Simulation summary

monoclinic AgCoCu<sub>2</sub> (P2, #3) was studied in MACE-MPA-0 (machine-learned potential), where its compression modulus equals 130 GPa.

Within PET-MAD-S 1.6 (machine-learned potential), TaNbN2 (P-6m2) (+3% biaxial strain in the (11-20) plane, other dimensions held) is found to have a lowest optical-branch frequency at the BZ center (negative for an imaginary mode) of 136.6 cm-1.

Within DFT (PBE), a sheet of AlN (-1.6% uniaxial strain along a shortest lattice vector) is found to have a calculated lowest direct bandgap of 3.530 eV.

Within DFT-LDA, Zn4HgTe5 (Imm2) is found to have an average volume per atom of 28.5 Å³/atom.

Within GW (G0W0@PBE), tetragonal perovskite PTO ((001) in-plane biaxial strain of +2%) is found to have a calculated lowest direct bandgap of 3.521 eV.

Within LAK, trigonal MgO<sub>2</sub>Zn (P3m1, #156) ((0001) in-plane biaxial strain of +2%) is found to have a total energy per atom referenced to zero strain of 6.066 meV atom⁻¹ and a mean biaxial stress (tension positive) of 3.846 GPa.

Within PBE+D3(BJ), SnGeSe4 (P-3m1) (+3% shear strain between [0001] and [1-100]) is found to have a nearest-neighbor distance averaged over all atoms of 2.656 Å, a minimum distance from Se to its nearest neighbors of 2.589 Å and a maximum first-shell bond length around selenium of 2.712 Å.

GaAl4P5 (Imm2) (-0.5% uniaxial strain along [010]) was studied in PET-OMat-S+D3(BJ) (machine-learned potential), where its average volume per atom equals 20.2 Å³/atom.

Within DFT (PBE), monoclinic O<sub>6</sub>Si<sub>2</sub>Sn (C2, #5) (-1% axial strain in the [100] direction) is found to have a maximum first-shell bond length around tin of 1.953 Å and an average lateral strain of 0.253 %.

Within DFT-LDA, GeSiN2O (P21) (+1.2% biaxial strain in the (001) plane) is found to have a total energy per atom referenced to zero strain of 2.780 meV atom⁻¹ and a mean biaxial stress (tension positive) of 3.064 GPa.

L10 manganese aluminum was studied in DFT (PBE), where its net magnetic moment μ equals 1.17 Bohr magnetons per atom.

Within rVV10, hexagonal NbS<sub>4</sub>Sb (P-6m2, #187) (remark: without LO-TO splitting) is found to have a maximum zone-center phonon frequency (no LO-TO splitting) of 356 cm-1.